r2SCAN+rVV10 run on P42/nmc tetragonal Hf0.5Zr0.5O2 containing 6.25% magnesium and 12.5% niobium on the metal sites, stress-free, one quasi-random Hf13Zr13Nb4Mg2O64 cell (remark: this method missed its lab check; the tetragonal cell is distorted, and is tetragonal only on average) finished: mean static dielectric constant at fixed strain = 44.4, lowest principal low-frequency permittivity at constant strain, electronic plus ionic = 19.1, intermediate principal clamped static permittivity ε^S = 49.8, maximum principal static dielectric constant, strain-clamped = 64.3
HISS run on MgO, Nb-on-Mg substitution, net spin 1 μB at charge +2 and 2 μB at charge +1 (remark: such values missed their lab check) finished: vertical emission energy for radiative capture of an electron by the defect in charge state +2 = 2.29 eV, vertical photoionization energy for electron emission from charge state +1 = 5.00 eV, vertical emission energy for recombination of a valence band hole with the defect in charge state +1 = 2.81 eV, vertical excitation energy from the VBM to the defect level, initial charge state +2 = 5.52 eV